Calculated properties

Calculations on Ba$_3$ZrTi$_2$O$_9$ (P4mm) with SevenNet-l3i5 (machine-learned potential) yield an enthalpy of formation of -3.12 eV atom⁻¹. Calculations on tin ditelluride (Fd$\bar{3}$m) with DFT (PBE) (remark: doubtful: it includes the strain energy of another functional's geometry) yield an enthalpy of formation of -0.06 eV atom⁻¹. Calculations on WMo$_3$Te$_8$ (P$\bar{6}$m2) with rVV10+SOC (remark: doubtful: it includes the strain energy of another functional's geometry) yield an enthalpy of formation of -0.11 eV atom⁻¹. With DFT-LDA, we obtain for MgCdZn3Se5 (R3m) (remark: doubtful: it includes the strain energy of another functional's geometry) an enthalpy of formation of -0.71 eV atom⁻¹. Calculations on Zn$_3$CTe (P3m1) with DFT (PBEsol) yield an enthalpy of formation of 0.46 eV atom⁻¹. With DFT-LDA, we obtain for Bi$_2$In$_2$Se$_3$Te$_3$ (Cm) (remark: doubtful: it includes the strain energy of another functional's geometry) an enthalpy of formation of -0.24 eV atom⁻¹. With optB88-vdW, we obtain for TiPt$_3$SSe$_7$ (Pm) (remark: doubtful: it includes the strain energy of another functional's geometry) an enthalpy of formation of -0.54 eV atom⁻¹. Calculations on Nb$_3$Au (Pm$\bar{3}$n) with SevenNet-0 (machine-learned potential) yield an enthalpy of formation of -0.09 eV atom⁻¹. Calculations on Au2AgSn (P-6m2) with r2SCAN meta-GGA yield an enthalpy of formation of 0.00 eV atom⁻¹. With DFT (PBE), we obtain for SnGe$_7$ (P$\bar{4}$3m) an enthalpy of formation of 0.03 eV atom⁻¹. Calculations on MoNb2CN2 (P-6m2) with DFT (PBEsol) yield an enthalpy of formation of -0.79 eV atom⁻¹. Calculations on ScBAlN3 (P3m1) with DFT (PBEsol) yield an enthalpy of formation of -0.74 eV atom⁻¹. With DFT (PBE), we obtain for TaIrO4 (Cmmm) (remark: doubtful: it includes the strain energy of another functional's geometry) an enthalpy of formation of -1.89 eV atom⁻¹. With MACE-MPA-0 (machine-learned potential), we obtain for Pb5OS4 (I4/mmm) an enthalpy of formation of -0.58 eV atom⁻¹. With DFT-LDA, we obtain for WSiC$_2$ (P3m1) an enthalpy of formation of 0.30 eV atom⁻¹. Calculations on Ge$_5$S$_8$Se$_2$ (P$\bar{3}$m1) with DFT (PBEsol) (remark: doubtful: it includes the strain energy of another functional's geometry) yield an enthalpy of formation of -0.25 eV atom⁻¹.